DFT results

tetragonal intermetallic PdCu8 [I4/mmm] was studied in hybrid DFT (HSE06) (remark: doubtful: the k-mesh, or the interpolation on it, may be too coarse), where its density of electronic states g(E) within roughly 0.2 eV on either side of the Fermi level equals 0.209 states/eV per atom.